At the r²SCAN level, NiPd14Zn (Amm2) shows a size of the Zn NMR quadrupolar coupling C_Q of 5.13 MHz and a highest-frequency Zn NQR line of 1.48 MHz.
At the r2SCAN+rVV10 level, K2BaInAs2 (Pmc21) shows a size of the In NMR quadrupolar coupling C_Q of 81.4 MHz and a highest-frequency In NQR line of 12.5 MHz.
At the r2SCAN+U level, Cs4KPu3O12 (I4/m) shows a size of the K NMR quadrupolar coupling C_Q of 1.05 MHz and a highest-frequency K NQR line of 0.524 MHz.
According to r²SCAN, SrPd4Ag8 (I4/mmm) has a size of the Pd NMR quadrupolar coupling C_Q of 84.9 MHz and a highest-frequency Pd NQR line of 23.0 MHz.
According to r²SCAN, BaAg3Ga2 (Cmcm) has a size of the Ga NMR quadrupolar coupling C_Q of 13.9 MHz and a highest-frequency Ga NQR line of 7.56 MHz.
At the r²SCAN level, LaScPt2Zn (I-4m2) shows a size of the Sc NMR quadrupolar coupling C_Q of 6.43 MHz, a highest-frequency Sc NQR line of 1.38 MHz, an EFG V_zz (Zn) of -1.19 ×10²¹ V/m², a Zn quadrupolar asymmetry parameter η_Q of 0.00, a size of the Zn NMR quadrupolar coupling C_Q of 3.51 MHz and a highest-frequency Zn NQR line of 1.05 MHz.
According to r²SCAN, SrAg3Al (Cmcm) has a size of the Al NMR quadrupolar coupling C_Q of 2.41 MHz and a highest-frequency Al NQR line of 0.664 MHz.
At the r²SCAN level, K3Li2ZnF8 (C2/m) shows a size of the Zn NMR quadrupolar coupling C_Q of 6.17 MHz and a highest-frequency Zn NQR line of 1.68 MHz.
At the r2SCAN+rVV10 level, KSbCl6 (C2/c) shows a size of the Sb NMR quadrupolar coupling C_Q of 37.6 MHz and a highest-frequency Sb NQR line of 10.9 MHz.
According to r2SCAN+rVV10, Ca5Sb2As (Pnma) has a size of the As NMR quadrupolar coupling C_Q of 43.0 MHz and a highest-frequency As NQR line of 21.5 MHz.
According to r2SCAN+U, MnPdAsO6 (C2/c) has a size of the As NMR quadrupolar coupling C_Q of 52.8 MHz and a highest-frequency As NQR line of 26.7 MHz.
According to r²SCAN, β-hafnium molybdate (C2/c) has a size of the Mo NMR quadrupolar coupling C_Q of 8.13 MHz and a highest-frequency Mo NQR line of 2.27 MHz.
At the r²SCAN level, CaNiCN (P4/nmm) shows a size of the N NMR quadrupolar coupling C_Q of 0.299 MHz and a highest-frequency N NQR line of 0.224 MHz.
At the r2SCAN+U level, NaInNpBr6 (P-31c) shows a size of the In NMR quadrupolar coupling C_Q of 2.87 MHz, a highest-frequency In NQR line of 0.478 MHz, an EFG V_zz (Br) of 12.2 ×10²¹ V/m², a Br quadrupolar asymmetry parameter η_Q of 0.63, a size of the Br NMR quadrupolar coupling C_Q of 91.1 MHz and a highest-frequency Br NQR line of 48.5 MHz.
At the r2SCAN+U level, Rb2KNpCl6 (P21/c) shows a size of the K NMR quadrupolar coupling C_Q of 0.473 MHz and a highest-frequency K NQR line of 0.267 MHz.
According to r²SCAN, Hf2NiGeSi (C2/m) has a size of the Ge NMR quadrupolar coupling C_Q of 37.4 MHz, a highest-frequency Ge NQR line of 6.19 MHz, an EFG V_zz (Si) of 3.60 ×10²¹ V/m² and a Si quadrupolar asymmetry parameter η_Q of 0.33.